Calculated properties

[RPA@PBEsol] CoHfNi4 [F-43m] (remark: doubtful: it includes the strain energy of another functional's geometry): formation energy = -0.26 eV/atom
[RPA@r²SCAN] KNaO4PTl [I-4]: formation energy = -2.11 eV/atom